Within r2SCANh, RuCa$_2$H$_6$ (Fm-3m) is found to have an energy required to liberate one H$_2$ molecule of 2.27 eV per molecule and a first-step weight loss due to H$_2$ release of 3.23 %.
Within r2SCANh, LiBH4 (Pnma) is found to have an energy required to liberate one H$_2$ molecule of 0.65 eV per molecule and a first-step weight loss due to H$_2$ release of 10.03 %.
alpha-beryllium dihydride (Ibam) was studied in r2SCANh, where its energy required to liberate one H$_2$ molecule equals 0.29 eV per molecule and its first-step weight loss due to H$_2$ release equals 18.28 %.
Within r²SCAN, Y$_7$TbH$_{16}$ (Fm-3m) is found to have an energy required to liberate one H$_2$ molecule of 2.39 eV per molecule and a first-step weight loss due to H$_2$ release of 0.29 %.
Within r²SCAN, Pd$_2$Sc$_5$H$_6$ (I4/mmm) (remark: the crystal is unstable) is found to have an energy required to liberate one H$_2$ molecule of 2.03 eV per molecule.